Computed values

1. Cu₂O [No. 224], nearest-neighbor Na_Cu–Zn_Cu pair, charge state -1: r2SCAN (remark: such values missed their lab check) initial-state O 1s BE shift vs. the perfect crystal (avg. of 2 atoms, 1.7 Å from defect center) -0.77 eV, initial-state O 1s BE shift vs. pristine bulk (one atom, 3.0 Å from defect center) -1.36 eV, initial-state O 1s BE shift vs. pristine bulk (one atom, 3.1 Å from defect center) -1.32 eV, initial-state O 1s BE shift vs. pristine bulk (one atom, 4.3 Å from defect center) -0.57 eV, initial-state O 1s BE shift vs. pristine bulk (one atom, 4.4 Å from defect center) -0.65 eV
2. zircon-type HfSiO₄, nearest-neighbor P_Si–Ti_Hf pair, charge state +1: r2SCAN (remark: such values missed their lab check) initial-state O 1s BE shift vs. the perfect crystal (avg. of 2 atoms, 4.6 Å from defect center) 0.28 eV
3. monoclinic ZrO₂ [No. 14], nearest-neighbor Hf_Zr–Sc_Zr pair, charge state -1: r2SCAN (remark: such values missed their lab check) initial-state ΔE_B(O 1s), defective minus perfect crystal, for a single atom 1.4 Å from the defect centre (lower signed value of 2 site types there) -0.41 eV, initial-state O 1s core-level shift (CLS, binding-energy scale) from pristine bulk for one atom in the shell 1.4 Å from the defect center, higher in value of the shell's 2 site classes -0.32 eV, initial-state ΔE_B(O 1s), defective minus perfect crystal, for a single atom 2.4 Å from the defect centre (lower signed value of 2 site types there) -0.34 eV, initial-state O 1s core-level shift (CLS, binding-energy scale) from pristine bulk for one atom in the shell 2.4 Å from the defect center, higher in value of the shell's 2 site classes -0.19 eV, initial-state ΔE_B(O 1s), defective minus perfect crystal, for a single atom 2.9 Å from the defect centre (lower signed value of 2 site types there) -0.39 eV, initial-state O 1s core-level shift (CLS, binding-energy scale) from pristine bulk for one atom in the shell 2.9 Å from the defect center, higher in value of the shell's 2 site classes -0.17 eV
4. HfZrO₄ [No. 7], nearest-neighbor W_Hf–Y_Hf pair, polar orthorhombic phase, alternating Hf/Zr (001) layers, charge state +1: r2SCAN (remark: such values missed their lab check) initial-state O 1s core-level shift (CLS, binding-energy scale) from pristine bulk for one atom in the shell 3.9 Å from the defect center, higher in value of the shell's 2 site classes 0.42 eV, initial-state O 1s BE shift vs. pristine bulk (one atom, 4.0 Å from defect center) -0.06 eV
5. monoclinic HfO₂ [No. 14], nearest-neighbor Nb_Hf–Y_Hf pair, charge state 0: r2SCAN (remark: such values missed their lab check) initial-state ΔE_B(O 1s), defective minus perfect crystal, for a single atom 3.0 Å from the defect centre (lower signed value of 2 site types there) -0.11 eV, initial-state O 1s core-level shift (CLS, binding-energy scale) from pristine bulk for one atom in the shell 3.0 Å from the defect center, higher in value of the shell's 2 site classes 0.29 eV, initial-state O 1s BE shift vs. pristine bulk (one atom, 3.3 Å from defect center) -0.28 eV, initial-state ΔE_B(O 1s), defective minus perfect crystal, for a single atom 3.8 Å from the defect centre (lower signed value of 2 site types there) -0.23 eV, initial-state O 1s core-level shift (CLS, binding-energy scale) from pristine bulk for one atom in the shell 3.8 Å from the defect center, higher in value of the shell's 2 site classes 0.23 eV, initial-state O 1s BE shift vs. pristine bulk (one atom, 4.0 Å from defect center) 0.34 eV
6. MgO, nearest-neighbor Ga_Mg–N_O pair, charge state 0: r2SCAN (remark: such values missed their lab check) initial-state O 1s BE shift vs. the perfect crystal (avg. of 4 atoms, 2.4 Å from defect center) 0.34 eV, initial-state O 1s BE shift vs. pristine bulk (one atom, 3.1 Å from defect center) 0.50 eV
7. cubic Y₂O₃, nearest-neighbor V_O–V_O pair, charge state 0: r2SCAN (remark: such values missed their lab check) initial-state O 1s BE shift vs. pristine bulk (one atom, 3.3 Å from defect center) -0.01 eV, O 1s BE(defective) − BE(pristine), initial state only, 2-atom mean for the lower-valued of 2 kinds of site at 3.5 Å from the defect centre 0.06 eV, mean O 1s BE shift vs. defect-free bulk in the initial-state approximation (2 atoms 3.5 Å from the defect centre, higher-valued of 2 groups at this distance) 0.12 eV, initial-state O 1s BE shift vs. the perfect crystal (avg. of 2 atoms, 4.2 Å from defect center) 0.01 eV, initial-state O 1s BE shift vs. the perfect crystal (avg. of 2 atoms, 4.3 Å from defect center) 0.06 eV, initial-state O 1s BE shift vs. the perfect crystal (avg. of 2 atoms, 5.9 Å from defect center) 0.08 eV
8. rhombohedral perovskite LaAlO₃, nearest-neighbor F_O–Sr_La pair, charge state 0: r2SCAN (remark: such values missed their lab check) initial-state O 1s BE shift vs. the perfect crystal (avg. of 4 atoms, 2.4 Å from defect center) 0.00 eV, initial-state O 1s BE shift vs. the perfect crystal (avg. of 4 atoms, 3.4 Å from defect center) -0.15 eV, initial-state O 1s BE shift vs. the perfect crystal (avg. of 4 atoms, 3.5 Å from defect center) 0.07 eV, initial-state O 1s BE shift vs. the perfect crystal (avg. of 2 atoms, 4.2 Å from defect center) 0.13 eV
9. beta-Ga₂O₃ [No. 12], nearest-neighbor In_Ga–Zr_Ga pair, +1 charge state, on the gallium site with 6 oxygen neighbors between 1.94 and 2.07 Å: r2SCAN (remark: such values missed their lab check) initial-state O 1s BE shift vs. the perfect crystal (avg. of 2 atoms, 1.4 Å from defect center) 0.37 eV, initial-state ΔE_B(O 1s), defective minus perfect crystal, for a single atom 2.5 Å from the defect centre (lower signed value of 2 site types there) 0.31 eV, initial-state O 1s core-level shift (CLS, binding-energy scale) from pristine bulk for one atom in the shell 2.5 Å from the defect center, higher in value of the shell's 2 site classes 0.70 eV, initial-state O 1s BE shift vs. the perfect crystal (avg. of 2 atoms, 2.6 Å from defect center) 0.36 eV, initial-state ΔE_B(O 1s), defective minus perfect crystal, for a single atom 3.3 Å from the defect centre (lower signed value of 2 site types there) 0.60 eV, initial-state O 1s core-level shift (CLS, binding-energy scale) from pristine bulk for one atom in the shell 3.3 Å from the defect center, higher in value of the shell's 2 site classes 0.66 eV
10. alpha-quartz GeO2 [P3121], Y on Ge's site next to a vacancy of O, charge +1: r2SCAN (remark: such values missed their lab check) initial-state O 1s BE shift vs. pristine bulk (one atom, 3.3 Å from defect center) 0.78 eV, initial-state Ge 2p BE shift vs. pristine bulk (one atom, 3.5 Å from defect center) 0.58 eV, initial-state ΔE_B(O 1s), defective minus perfect crystal, for a single atom 3.7 Å from the defect centre (lower signed value of 2 site types there) -0.92 eV, initial-state O 1s core-level shift (CLS, binding-energy scale) from pristine bulk for one atom in the shell 3.7 Å from the defect center, higher in value of the shell's 2 site classes 0.91 eV, initial-state Ge 2p BE shift vs. pristine bulk (one atom, 3.7 Å from defect center) 0.81 eV, initial-state O 1s BE shift vs. pristine bulk (one atom, 3.8 Å from defect center) -0.89 eV
11. tetragonal SrTiO₃ [No. 140], Ta_Ti, charge state +1: r2SCAN (remark: such values missed their lab check) initial-state O 1s BE shift vs. the perfect crystal (avg. of 6 atoms, 2.0 Å from defect center) 0.23 eV, initial-state O 1s BE shift vs. the perfect crystal (avg. of 2 atoms, 4.3 Å from defect center) 0.06 eV
12. bixbyite In2O3 [Ia-3], Zr on In's site next to interstitial O, charge -1, on the In site with 6 O at 2.13 to 2.23 Å: r2SCAN (remark: such values missed their lab check) initial-state O 1s BE shift vs. pristine bulk (one atom, 3.2 Å from defect center) -0.53 eV, initial-state O 1s BE shift vs. pristine bulk (one atom, 3.3 Å from defect center) -0.45 eV, initial-state ΔE_B(O 1s), defective minus perfect crystal, for a single atom 3.4 Å from the defect centre (lower signed value of 2 site types there) -0.88 eV, initial-state O 1s core-level shift (CLS, binding-energy scale) from pristine bulk for one atom in the shell 3.4 Å from the defect center, higher in value of the shell's 2 site classes -0.56 eV, initial-state O 1s BE shift vs. pristine bulk (one atom, 3.6 Å from defect center) -0.25 eV